Simulation summary

## a-Al2O3 with OH coverage of 7.2 nm⁻², F atom (bonded to W; one of 6 alike) of intact adsorbed WF6, coverage 0.90 × 10¹⁴ cm⁻²
r2SCAN ΔSCF on r2SCAN+rVV10 geometries results
remark: not checked against measurements; one small patch, and a learned potential made the glass; the surface is metastable, as it has a lower form; a bond of the surface opens
initial-state term of ΔE_B(F 1s) relative to F attached to W in WF6 gas: -1.42 eV

## (-111)-oriented monoclinic HfO2 after surface hydroxylation (2.3 × 10¹⁴ terminal and 2.3 × 10¹⁴ bridging OH groups/cm²), F atom (bonded to Cl, and to Hf of the surface) of intact adsorbed ClF3, coverage 0.76 × 10¹⁴ cm⁻²
r2SCAN ΔSCF on r2SCAN+rVV10 geometries results
remark: not checked against measurements; partly dissociated, with a bond stretched by over 18%; at best metastable, as a reacted form is lower
initial-state part of the F 1s shift (relative to F bonded to Cl in gaseous ClF3, 1.71 Å from its heavy neighbour): 0.90 eV

## (2×1)-reconstructed Si(100) surface with one Si–OH and one Si–H per dimer, all Si–OH on the same side of the row, F atom (in F4S, which has no bond to the surface; bonded to S; one of 2 alike) of reacted SF6 (split into F4S (with no bond to the surface) and 2 × F (on Si)), coverage 0.85 × 10¹⁴ cm⁻²
r2SCAN ΔSCF on r2SCAN+rVV10 geometries results
remark: not checked against measurements; other products may be lower
initial-state term of ΔE_B(F 1s) relative to F attached to S in SF6 gas: -0.07 eV

## dehydrated a-SiO2 (strained, exposed Si sites, 1.4 free OH nm⁻²), F atom (bonded to Xe, and to Si of the surface) of intact adsorbed XeF2, coverage 0.69 × 10¹⁴ cm⁻²
r2SCAN ΔSCF on r2SCAN+rVV10 geometries results
remark: not checked against measurements; one small patch, and a learned potential made the glass; the surface is metastable, as it has a lower form; at best metastable, as a reacted form is lower
initial-state term of ΔE_B(F 1s) relative to F attached to Xe in XeF2 gas: 2.37 eV